Calculated properties

## Sc4TiN5 (space group Immm)
r2SCAN results
elongation ratio of the Wulff shape: 1
Wulff shape flatness: 1.001
weighted surface energy of the Wulff shape: 1.36 J/m²
E_form (5 nm NP): -1.991 eV atom⁻¹
sphericity of the Wulff shape: 0.81

## trigonal Ru2MgO6 (space group P-31m, No. 162)
r2SCAN results
elongation ratio of the Wulff shape: 1

## B2 YIr (space group Pm-3m)
r2SCAN results
elongation ratio of the Wulff shape: 1
Wulff shape flatness: 1
weighted surface energy of the Wulff shape: 1.60 J/m²
E_form (5 nm NP): -0.613 eV atom⁻¹
sphericity of the Wulff shape: 0.96

## NbFeBe (space group Imma)
r2SCAN results
elongation ratio of the Wulff shape: 1.01
Wulff shape flatness: 1.003
weighted surface energy of the Wulff shape: 2.62 J/m²
E_form (5 nm NP): 0.132 eV atom⁻¹
sphericity of the Wulff shape: 0.98

## La6Rh3Ir (space group P21/m)
r²SCAN+rVV10 results
remark: with most of the surface rearranged
elongation ratio of the Wulff shape: 1
Wulff shape flatness: 1.145
relative area of the most exposed facet family in the Wulff construction: 25 %
weighted surface energy of the Wulff shape: 0.89 J/m²
E_form (5 nm NP): -0.442 eV atom⁻¹
sphericity of the Wulff shape: 0.92

## ZrNbGa (space group I4/mmm)
r2SCAN results
elongation ratio of the Wulff shape: 1
Wulff shape flatness: 1.196
relative area of the most exposed facet family in the Wulff construction: 40 %
weighted surface energy of the Wulff shape: 2.00 J/m²
E_form (5 nm NP): -0.209 eV atom⁻¹
sphericity of the Wulff shape: 0.93

## orthorhombic CoUGe (space group Pnma, No. 62)
r2SCAN results
elongation ratio of the Wulff shape: 1.08
Wulff shape flatness: 1.178
relative area of the most exposed facet family in the Wulff construction: 42 %
weighted surface energy of the Wulff shape: 1.41 J/m²
E_form (5 nm NP): -0.206 eV atom⁻¹
sphericity of the Wulff shape: 0.94

## tetragonal ordered Hg0.8Cd0.2Se (space group I-4m2, No. 119)
r²SCAN+rVV10 results
elongation ratio of the Wulff shape: 1
Wulff shape flatness: 1.32
weighted surface energy of the Wulff shape: 0.32 J/m²
E_form (5 nm NP): -0.250 eV atom⁻¹
sphericity of the Wulff shape: 0.91

## SrErF5 (space group C2/c)
r²SCAN+rVV10 results
elongation ratio of the Wulff shape: 1.12
Wulff shape flatness: 1.12
relative area of the most exposed facet family in the Wulff construction: 22 %
weighted surface energy of the Wulff shape: 0.80 J/m²
E_form (5 nm NP): -4.397 eV atom⁻¹
sphericity of the Wulff shape: 0.93

## tetragonal ordered Mg0.25Cd0.25Zn0.5Se (space group I-42m, No. 121)
r²SCAN+rVV10 results
elongation ratio of the Wulff shape: 1
Wulff shape flatness: 1.02
relative area of the most exposed facet family in the Wulff construction: 64 %
weighted surface energy of the Wulff shape: 0.55 J/m²
E_form (5 nm NP): -0.831 eV atom⁻¹
sphericity of the Wulff shape: 0.911

## hexagonal InYCa (space group P63/mmc, No. 194)
r2SCAN results
elongation ratio of the Wulff shape: 1
Wulff shape flatness: 1.16
relative area of the most exposed facet family in the Wulff construction: 35 %
weighted surface energy of the Wulff shape: 0.974 J/m²
E_form (5 nm NP): -0.292 eV atom⁻¹
sphericity of the Wulff shape: 0.97

## rhombohedral GaCo4Mn2Ge (space group R-3m, No. 166)
r2SCAN results
elongation ratio of the Wulff shape: 1.004
Wulff shape flatness: 1
weighted surface energy of the Wulff shape: 2.15 J/m²
E_form (5 nm NP): -0.064 eV atom⁻¹
sphericity of the Wulff shape: 0.96

## tetragonal MnCd4Te4Se (space group I-4, No. 82)
r²SCAN+rVV10 results
elongation ratio of the Wulff shape: 1.034
Wulff shape flatness: 1
relative area of the most exposed facet family in the Wulff construction: 63 %
weighted surface energy of the Wulff shape: 0.42 J/m²
E_form (5 nm NP): -0.446 eV atom⁻¹
sphericity of the Wulff shape: 0.92

## Li2BaBi2 (space group P4/nmm)
r²SCAN+rVV10 results
elongation ratio of the Wulff shape: 1
Wulff shape flatness: 1.04
relative area of the most exposed facet family in the Wulff construction: 28 %
weighted surface energy of the Wulff shape: 0.63 J/m²
E_form (5 nm NP): -0.700 eV atom⁻¹
sphericity of the Wulff shape: 0.96

## hexagonal AlZr6As2 (space group P-62m, No. 189)
r2SCAN results
elongation ratio of the Wulff shape: 1.01
Wulff shape flatness: 1
relative area of the most exposed facet family in the Wulff construction: 42 %
weighted surface energy of the Wulff shape: 1.76 J/m²
E_form (5 nm NP): -0.548 eV atom⁻¹
sphericity of the Wulff shape: 0.97

## monoclinic NbTi2C2 (space group C2/m, No. 12)
r2SCAN results
elongation ratio of the Wulff shape: 1.07
Wulff shape flatness: 1.059
relative area of the most exposed facet family in the Wulff construction: 33 %
weighted surface energy of the Wulff shape: 2.12 J/m²
E_form (5 nm NP): -0.550 eV atom⁻¹
sphericity of the Wulff shape: 0.83

## rhombohedral Pt3Te8 (space group R-3, No. 148)
r²SCAN+rVV10 results
remark: with most of the surface rearranged
elongation ratio of the Wulff shape: 1.17
Wulff shape flatness: 1
relative area of the most exposed facet family in the Wulff construction: 37 %
weighted surface energy of the Wulff shape: 0.498 J/m²
E_form (5 nm NP): -0.167 eV atom⁻¹
sphericity of the Wulff shape: 0.95

## monoclinic Bi5Au2Sr5 (space group C2/m, No. 12)
r²SCAN+rVV10 results
elongation ratio of the Wulff shape: 1.03
Wulff shape flatness: 1.1
relative area of the most exposed facet family in the Wulff construction: 27 %
weighted surface energy of the Wulff shape: 0.579 J/m²
E_form (5 nm NP): -0.741 eV atom⁻¹
sphericity of the Wulff shape: 0.93

## Y5Ta2O12 (space group C2/m)
r2SCAN results
elongation ratio of the Wulff shape: 1.32
Wulff shape flatness: 1.081
relative area of the most exposed facet family in the Wulff construction: 42 %
weighted surface energy of the Wulff shape: 1.16 J/m²
E_form (5 nm NP): -3.502 eV atom⁻¹
sphericity of the Wulff shape: 0.91

## β-BiCsS2
r²SCAN+rVV10 results
elongation ratio of the Wulff shape: 1.08
Wulff shape flatness: 1.19
relative area of the most exposed facet family in the Wulff construction: 24 %
weighted surface energy of the Wulff shape: 0.33 J/m²
E_form (5 nm NP): -0.818 eV atom⁻¹
sphericity of the Wulff shape: 0.94

## tetragonal Ta5As4 (space group I4/m, No. 87)
r²SCAN+rVV10 results
elongation ratio of the Wulff shape: 1.49
Wulff shape flatness: 1
relative area of the most exposed facet family in the Wulff construction: 59 %
weighted surface energy of the Wulff shape: 1.557 J/m²
E_form (5 nm NP): -0.365 eV atom⁻¹
sphericity of the Wulff shape: 0.88

## orthorhombic PtY2 (space group Pnma, No. 62)
r2SCAN results
elongation ratio of the Wulff shape: 1.07
Wulff shape flatness: 1.043
relative area of the most exposed facet family in the Wulff construction: 25 %
weighted surface energy of the Wulff shape: 1.16 J/m²
E_form (5 nm NP): -0.768 eV atom⁻¹
sphericity of the Wulff shape: 0.95

## cubic NiSr6Ba2 (space group Fm-3m, No. 225)
r²SCAN+rVV10 results
elongation ratio of the Wulff shape: 1
Wulff shape flatness: 1
weighted surface energy of the Wulff shape: 0.382 J/m²
E_form (5 nm NP): 0.173 eV atom⁻¹
sphericity of the Wulff shape: 0.92

## Sr2ZnUO6 (space group P21/c)
r2SCAN results
elongation ratio of the Wulff shape: 1.096
Wulff shape flatness: 1
relative area of the most exposed facet family in the Wulff construction: 25 %
weighted surface energy of the Wulff shape: 0.90 J/m²
E_form (5 nm NP): -2.913 eV atom⁻¹
sphericity of the Wulff shape: 0.93

## tetragonal SnCu8 (space group I4/mmm, No. 139)
r²SCAN+rVV10 results
elongation ratio of the Wulff shape: 1.04
Wulff shape flatness: 1
relative area of the most exposed facet family in the Wulff construction: 44 %
weighted surface energy of the Wulff shape: 1.566 J/m²
E_form (5 nm NP): 0.183 eV atom⁻¹
sphericity of the Wulff shape: 0.95

## orthorhombic HfCuNaSe3 (space group Pnma, No. 62)
r2SCAN results
elongation ratio of the Wulff shape: 1.15
Wulff shape flatness: 1.7
relative area of the most exposed facet family in the Wulff construction: 32 %
weighted surface energy of the Wulff shape: 0.398 J/m²
E_form (5 nm NP): -1.155 eV atom⁻¹
sphericity of the Wulff shape: 0.88

## Zr3CoSi3 (space group C2/m)
r2SCAN results
elongation ratio of the Wulff shape: 1.05
Wulff shape flatness: 1.06
relative area of the most exposed facet family in the Wulff construction: 16 %
weighted surface energy of the Wulff shape: 2.027 J/m²
E_form (5 nm NP): -0.658 eV atom⁻¹
sphericity of the Wulff shape: 0.95

## Al7C3N3 (space group P63mc)
r2SCAN results
elongation ratio of the Wulff shape: 1
Wulff shape flatness: 1.22
relative area of the most exposed facet family in the Wulff construction: 60 %
weighted surface energy of the Wulff shape: 1.397 J/m²
E_form (5 nm NP): -0.623 eV atom⁻¹

## andalusite-type Al2GeO5
r2SCAN results
elongation ratio of the Wulff shape: 1.6
Wulff shape flatness: 1.12
relative area of the most exposed facet family in the Wulff construction: 67 %
weighted surface energy of the Wulff shape: 0.92 J/m²
E_form (5 nm NP): -2.646 eV atom⁻¹
sphericity of the Wulff shape: 0.831

## hexagonal TaGe2 (space group P6222, No. 180)
r2SCAN results
elongation ratio of the Wulff shape: 1.12
Wulff shape flatness: 1
relative area of the most exposed facet family in the Wulff construction: 48.7 %
weighted surface energy of the Wulff shape: 1.49 J/m²
E_form (5 nm NP): -0.011 eV atom⁻¹
sphericity of the Wulff shape: 0.96

## tetragonal Sn2CoDy (space group P4/nmm, No. 129)
r²SCAN+rVV10 results
elongation ratio of the Wulff shape: 1.3
Wulff shape flatness: 1
weighted surface energy of the Wulff shape: 1.17 J/m²
E_form (5 nm NP): -0.228 eV atom⁻¹
sphericity of the Wulff shape: 0.95

## trigonal Sn2Sc6O (space group P-3m1, No. 164)
r²SCAN+rVV10 results
elongation ratio of the Wulff shape: 1.03
Wulff shape flatness: 1
relative area of the most exposed facet family in the Wulff construction: 27 %
weighted surface energy of the Wulff shape: 1.31 J/m²
E_form (5 nm NP): -0.992 eV atom⁻¹
sphericity of the Wulff shape: 0.94